First-principles data

Calculations on sulfur at the oxygen position (site 2 of 4) in In<sub>3</sub>Cu<sub>4</sub>ScO<sub>8</sub> (space group P2/m, No. 10) (substitution level 1/16) with HSE06 (remark: doubtful: it includes the strain energy of another functional's geometry) yield an energy of substitution of 2.87 eV.